PBEsol gives orthorhombic ordered Sc<sub>0.8</sub>Ga<sub>0.2</sub>N (space group Immm, no. 71) (lattice fixed to that of Sc<sub>4</sub>InN<sub>5</sub>) a bulk modulus of 168 GPa. PET-OMat-S (machine-learned potential) predicts that hexagonal Ge<sub>3</sub>Hf<sub>3</sub>N<sub>8</sub> (space group P-6, no. 174) has a bulk modulus of 140 GPa.